{"formula": "parallel InSe homobilayer undergoing a sliding-induced stacking transition from AbbA BccB to AbbA CaaC", "case": "under 2 GPa of vertical compressive stress, atomic planes lettered upward, capitals mark anions", "xc": "r2SCAN+rVV10", "remark": "this method missed its lab check", "width of a shear domain wall in the Frenkel–Kontorova model [nm]": 2.43}
{"formula": "the reactant complex of the gas-phase ligand exchange MoO2Br2 + AlI3 → MoO2BrI + AlBrI2", "case": "singlet", "xc": "r2SCAN-D4//ωB97X-D3(BJ)", "remark": "not checked against measurements", "ΔH_298 with respect to the isolated reactants [kJ mol⁻¹]": -75.0}
{"formula": "gas-phase ion-pair formation e⁻ + MoCl(PMe3) → Mo(PMe3)⁺ + Cl⁻ + e⁻", "xc": "PBE0-D3(BJ)//ωB97X-D3(BJ)", "remark": "not checked against measurements", "thermochemical threshold Eth(0 K) [eV]": 6.38}
{"formula": "amorphous SiO2 with 4.1 OH/nm²", "case": "reaction O-H* + Ti(NMe2)4 → O-Ti(NMe2)3* + HNMe2 (Ti(NMe2)4 = tetrakis(dimethylamido)titanium) at a full inhibitor layer of bis(dimethylamino)dimethylsilane (bound by SiMe2(NMe2)2 + H* → SiC4H12N* + C2H7N; 2.1 per nm²), less one molecule per cell,, surface cell area 1.45 nm², p = 10 Pa", "xc": "transition-state theory on HSE06-D3(BJ)//r2SCAN+rVV10", "remark": "not checked against measurements; one patch of a glass that a learned potential made; the reference layer relaxed to a lower form; the slab has a lower form; with estimated vibrations", "Arrhenius Ea of the reaction from the adsorbed state at 250 °C [eV]": 0.07, "log10 of the forward rate constant from the adsorbed state (s⁻¹) at 250 °C": 11.1, "log10 of the rate constant of the reverse reaction in s⁻¹ at 250 °C": 7.8, "log10 of the reaction probability per surface collision at 250 °C": -1.0}
{"formula": "gas-phase reaction Si(CH3)2(N(CH3)2)2 + Si(CH3)(OSiH3)3 → Si(CH3)3(N(CH3)2) + Si(OSiH3)3(N(CH3)2)", "case": "second reactant: a molecular model of a methyl; surface modeled: a low-k organosilicate", "xc": "r2SCAN-D4//ωB97X-D3(BJ)", "remark": "not checked against measurements", "ΔH of reaction at 298 K [kJ mol⁻¹]": 3.8}
{"formula": "Cu2O(100) with a bridging OH density of 5.6 nm⁻², as a model of the native oxide on Cu", "case": "reaction O-H* + MoF6 → O-MoF5* + HF, A = 1.43 nm² per cell", "xc": "optB88-vdW//r2SCAN+rVV10", "remark": "r2SCAN+rVV10 missed its lab check on barriers; a spin crossing wasn't calculated; a structure isn't fully relaxed; an electron probably moves on adsorption; the adsorbed molecule is an ion", "barrier height measured from the adsorbed state [eV]": 0.69}
{"formula": "(100)-oriented Si0.5Ge0.5 with a bare surface (tilted dimers, p(2×2) superstructure)", "case": "C atom (in C4H12NSi; bonded to 3 H and N; one of 2 alike) of reacted SiMe2(NMe2)2 (split into C4H12NSi (on Ge and Si) and C2H6N (on Si)), coverage 0.82 × 10¹⁴ cm⁻²", "xc": "r2SCAN on r2SCAN+rVV10 geometries", "remark": "one random arrangement of the alloy; other products may be lower", "C Bader charge (ground state) [e]": 0.25, "Q_Bader of C (final state, incl. core-hole charge) [e]": -0.84, "adsorbate's uptake of Bader electrons in response to core ionisation (overstates the charge transfer)": 0.23, "full span of initial-state C 1s XPS shifts within the set of like atoms (highest − lowest) [eV]": 0.07}
{"formula": "Zr(NMe2)4 adsorbed on bare TiN(100)", "case": "intact molecule, surface coverage 0.86 nm^-2", "xc": "rev-vdW-DF2", "remark": "the same calculation in r2SCAN+rVV10 missed its lab check", "adsorption energy, defined as E(adsorbate/surface) − E(surface) − E(free adsorbate) [eV]": -2.68}
{"formula": "low-density amorphous InGaZnO4 (5.53 g/cm³)", "case": "O atom (bonded to 2 Ga and 1 Zn at 1.87 to 1.93 Å), melt-quench model no. 7, without defects", "xc": "r2SCAN with semicore states", "remark": "such values missed their lab check; a learned potential made the glass", "nuclear quadrupole coupling constant C_Q of ¹⁷O [MHz]": 4.86}
{"formula": "bare Mo(110)", "case": "reaction MoO2Cl2 → MoO2Cl* + Cl* at a full inhibitor layer of trimethylamine (bound by NMe3 → C3H8N* + ½ H2; 3.3 per nm²), less one molecule per cell,, 1.54 nm² cell", "xc": "r2SCAN+rVV10", "remark": "not checked against measurements; its electronic state is in doubt", "E(adsorbed products) − E(separated reactants) [eV]": -4.99}
{"formula": "migration of the B atom deeper into Ru at its (0001) surface", "case": "1.7 B atoms/nm², from the lowest-energy site within 2.15 Å below the surface to the lowest-energy site at a depth of 2.15–4.3 Å", "xc": "RPBE + harmonic transition-state theory on rescaled rev-vdW-DF2 geometries and vibrations", "remark": "not checked against measurements", "log₁₀(k/s⁻¹) at 200 °C": -13.8, "log₁₀(k/s⁻¹) at 300 °C": -9.1, "log₁₀(k/s⁻¹) at 400 °C": -5.9}
{"formula": "amorphous Al2O3 film on amorphous InGaZn4O7", "case": "O atom (bonded to 2 Al at 1.84 to 1.85 Å and 1 In at 2.13 Å; 3.7 Å from the defect's centre; 1.6 Å into the amorphous Al2O3 from the interface) at an O vacancy with added 2 H (charge +4; 0.3 Å into the amorphous InGaZn4O7 from the interface) in a stack", "xc": "HSE06 ΔSCF", "remark": "atoms' shifts narrowly missed their lab check; one small model of the interface; includes a wider rearrangement of the stack; atoms move off their sites; the passivant doesn't stay bonded at the defect; includes this model's interface dipole", "O 1s chemical shift from the average binding energy in the bulk-like region of the amorphous InGaZn4O7 in the absence of the defect [eV]": 1.22}
{"formula": "O-substituted wurtzite Al0.75Sc0.25N (anion-site fraction 12.5%) with compensating cation vacancies (cation-site fraction 4.17%)", "case": "fully relaxed, one Al34Sc12N42O6 SQS, uniform switching through the layered hexagonal (P6_3/mmc) structure", "xc": "r2SCAN+rVV10", "remark": "not checked against measurements", "polarisation switching barrier [meV per formula unit]": 119.6, "energy of the switched state relative to the initial state, with the dopant sites unchanged [meV per formula unit]": 23.9}
{"formula": "amorphous multicomponent oxide with In, Ga and Zn cations in a mole ratio of 1:3:6", "case": "O atom (bonded to 2 In and 2 Zn; 2.82 Å from the defect) at interstitial H (charge +1; as a hydroxyl; nearest metals Zn at 2.4 Å, Zn at 2.5 Å, Zn at 2.6 Å, Zn at 2.8 Å and Zn at 2.9 Å)", "xc": "DFT-r2SCAN", "remark": "such values missed their lab check; a learned potential made the glass; includes a lasting rearrangement of the glass", "nuclear quadrupole coupling constant C_Q of ¹⁷O [MHz]": 2.72, "ηQ": 0.69}
{"formula": "hexagonal lanthana", "case": "silicon dopant on a lanthanum site (SiLa), at the chemical-potential limit giving the lowest formation energy, Δμ(Si) = -0.27 eV, Δμ(La) = -1.56 eV (elemental references)", "xc": "r2SCAN with HSE06 band edges", "remark": "not checked against measurements", "defect formation energy at the valence band maximum (q = +1) [eV]": -2.12, "defect formation energy at the valence band maximum (q = -1) [eV]": 7.13, "formation energy for EF in the middle of the band gap [eV]": 0.53}
{"formula": "gaseous MnI(CO)4", "case": "name: tetracarbonyliodomanganese", "xc": "binary-encounter-Bethe (BEB) theory on Hartree-Fock orbitals with an ωB97M-V threshold", "remark": "not checked against measurements; its ionization threshold is unsure; Hartree-Fock's electronic state may differ from DFT's", "rate coefficient for ionization by electron impact (Maxwell–Boltzmann distribution, k_BT_e = 2 eV) [m³/s]": 6.8e-16, "rate coefficient for ionization by electron impact (Maxwell–Boltzmann distribution, k_BT_e = 3 eV) [m³/s]": 4.4e-15, "rate coefficient for ionization by electron impact (Maxwell–Boltzmann distribution, k_BT_e = 5 eV) [m³/s]": 2.4e-14, "rate coefficient for ionization by electron impact (Maxwell–Boltzmann distribution, k_BT_e = 10 eV) [m³/s]": 1.2e-13}